Calculated properties

Q: What does DD-PBE0 give for an H at an O vacancy site in amorphous In W oxide with In and W in the atomic ratio 14:1 (remark: a learned potential made the glass; not checked against measurements; only 6 of 12 sites gave a value)?
A: The standard deviation over sites of the reaction energy per H of filling the vacancy from H2 gas (charge +2 when empty and +1 when filled, Fermi level at the conduction band minimum) is 0.22 eV.